{"formula": "SrCaIrPtSn4", "sg": "Amm2", "case": "-0.5% biaxial strain in the (001) plane", "xc": "HISS", "volume [Å³ per atom]": 23.0}